InAuPdGe (P3m1) by DFT-PBE => calculated band gap E_g 0.0 eV
zinc-blende ZnSe (F-43m) by DFT-PBE => orientationally averaged effective hole mass (harmonic average) 0.220 m_0; vs expt.: hole mass = 0.6 m_e (density-of-states)
AuCu3-type LuPd3 by DFT-PBEsol => N(E) within ~0.2 eV of E_F 0.645 states/eV per atom, Fermi velocity averaged over the Fermi surface 3.867 10⁵ m/s, G_Hill 67.42 GPa, VRH Young's modulus 177.0 GPa, elastic modulus C11 216.5 GPa, elastic modulus C12 128.0 GPa
gamma titanium aluminide by DFT (LDA) => atomic volume 15 Å³/atom
AlBP2 (R3m), -2% axial strain in the [11-20] direction by DFT-PBEsol => lowest optical-branch frequency at the BZ center (negative for an imaginary mode) 125.3 cm⁻¹
TaNbP2 (P4/mmm) by DFT-r2SCAN (remark: doubtful) => Fermi velocity averaged over the Fermi surface 6.844 10⁵ m/s
CdHgTe2 (R3m) by DFT-PBEsol => elastic modulus C44 11.95 GPa, Poisson's ratio (Hill) 0.352, polycrystalline longitudinal sound velocity 2.975 km s⁻¹, isotropic aggregate V_S 1.422 km s⁻¹, Debye characteristic temperature from elastic data 146.2 K
B1 strontium telluride by PET-OMAD-S (machine-learned potential) (remark: without LO-TO splitting) => highest-frequency Γ mode without LO–TO splitting 119 cm⁻¹